We ran r2SCAN+D3(BJ) on a sheet of BiSb3Se4Te2 (Cm) (2 layers) and found that its average nearest-neighbor distance ⟨dNN⟩ is 2.822 angstrom, its thickness excluding van der Waals radii is 17.22 angstrom and its average spacing between neighboring layers is 9.986 angstrom.
When the (110) surface of tetragonal LaRhGe (I4₁md) (4.6 Å slab) is calculated with r²SCAN, the average nearest-neighbor distance ⟨dNN⟩ is 2.508 angstrom, the z_max − z_min of the slab's atomic positions is 3.140 angstrom and the minimum nearest-neighbour distance is 2.386 angstrom.
We ran r²SCAN on the (110) surface of TaNbWMo (P4mm) (6.8 Å film) and found that its average nearest-neighbor distance ⟨dNN⟩ is 2.754 angstrom, its z_max − z_min of the slab's atomic positions is 4.536 angstrom and its minimum nearest-neighbour distance is 2.740 angstrom.
We ran r²SCAN on the (100) surface of Si3C2Ge (Pmn21) (9.3 Å film) and found that its average nearest-neighbor distance ⟨dNN⟩ is 1.944 angstrom, its z_max − z_min of the slab's atomic positions is 9.631 angstrom and its minimum nearest-neighbour distance is 1.781 angstrom.